Computed values

Within r2SCAN+rVV10, BiMnSe2I (C2/m) is found to have an elastic constant C11 of 61.6 GPa, an elastic constant C12 of 30.9 GPa, an elastic constant C13 of 20.1 GPa, an elastic constant C22 of 82.3 GPa, an elastic constant C23 of 25.0 GPa and an elastic constant C33 of 61.8 GPa.

Within r2SCAN, Ba2B2O5 (P21/c) is found to have an elastic constant C11 of 78.5 GPa, an elastic constant C12 of 60.7 GPa, an elastic constant C13 of 47.2 GPa, an elastic constant C22 of 92.3 GPa, an elastic constant C23 of 46.5 GPa and an elastic constant C33 of 82.0 GPa.

FeRhO₄ (P2₁/c) was studied in r2SCAN+U, where its elastic constant C46 equals -37.1 GPa.

Mn2Se3S (Pm) was studied in r2SCAN+rVV10, where its elastic constant C44 equals 11.8 GPa, its elastic constant C55 equals 11.2 GPa, its elastic constant C66 equals 45.3 GPa, its elastic constant C15 equals 6.0 GPa, its elastic constant C25 equals -5.9 GPa and its elastic constant C35 equals 0.0 GPa.

Sc₇C₂Cl₁₀ (C2/m) was studied in r2SCAN, where its elastic constant C46 equals -2.5 GPa.

Within r2SCAN+rVV10, C₄H₁₁AuBIN₂ (P1̄) is found to have an elastic constant C45 of -1.5 GPa, an elastic constant C46 of -3.3 GPa and an elastic constant C56 of 0.6 GPa.

Within r2SCAN, CuAuIn₂S₄ (Fmm2) is found to have an elastic constant C44 of 27.3 GPa, an elastic constant C55 of 20.8 GPa and an elastic constant C66 of 7.2 GPa.

K3Tm(PO4)2 (P21/m) was studied in r2SCAN, where its elastic constant C46 equals 1.4 GPa.